Computed values

compound & space group & theory & splitting of the top two valence bands [eV] \\
\hline
C$_{11}$H$_8$O$_3$ & P$\bar{1}$, triclinic & r2SCAN+rVV10 & 0.02 \\
Hg3SiS2F6 & P-3m1 & r2SCAN+rVV10 & 0.00 \\
BaSbSe$_2$F & P4/nmm, tetragonal & r2SCAN+rVV10 & 0.07 \\
CeAgKCl$_6$ & P$\bar{3}$1c, trigonal & r2SCAN+rVV10 & 0.00 \\
C$_{14}$H$_{18}$Cl$_2$N$_2$S$_2$ & P2$_1$/c, monoclinic & r2SCAN+rVV10 & 0.00 \\
Nb$_2$Tl$_5$S$_4$Cl$_9$ & Immm, orthorhombic & r2SCAN+rVV10 & 0.93 \\
C$_{14}$H$_{18}$Br$_2$N$_2$ & P1, triclinic & r2SCAN+rVV10 & 0.03 \\
CeK$_2$Cs$_3$F$_9$ & P$\bar{3}$m1, trigonal & r2SCAN & 0.00 \\